DFT results

formula	space group	theory	density [g/cm³]	energy above competing phases [meV/atom]
ordered Cd0.5Zn0.5MnO2	I-4, No. 82	r2SCAN+U	5.38	42